Ba2CaF6 (Immm) | optB88-vdW (remark: doubtful: it includes the strain energy of another functional's geometry) | ΔH_f -4.13 eV per atom
Sc3InB4 (Pmmm) | vdW-DF-cx (remark: doubtful: it includes the strain energy of another functional's geometry) | ΔH_f -0.74 eV per atom
ScNb2Zn6 (P6/mmm) | TM | ΔH_f -0.16 eV per atom
NaAg3ZrS4 (P-43m) | HSE06 | ΔH_f -0.90 eV per atom
Ti2TaSb (P4/mmm) | HSE06 (remark: doubtful: it includes the strain energy of another functional's geometry) | ΔH_f -0.38 eV per atom
LaIrSn3 (I4mm) | N12 | ΔH_f -0.67 eV per atom
Ti2W4CN5 (P3m1) | HSE06 | ΔH_f -0.60 eV per atom
In2Au4SbBi (Fmmm) | AM05 (remark: doubtful: it includes the strain energy of another functional's geometry) | ΔH_f -0.06 eV per atom